Computed values

AlInSeTe, two-dimensional (2D) nanosheet | HSE06 (remark: doubtful) | conduction band minimum below the vacuum level: 3.9 eV
C2SiZr (space group R3m), (11-20) surface, 4.9 Å thick layer | r2SCAN | conduction band minimum below the vacuum level: 3.6 eV
Al5GaN6 (space group P31m), (10-10) surface, 14.1 Å thick layer | LDA | conduction band minimum below the vacuum level: 3.1 eV
NaNdS2 (space group R-3m), (11-20) surface, 4.1 Å thick layer | PBE | conduction band minimum below the vacuum level: 3.9 eV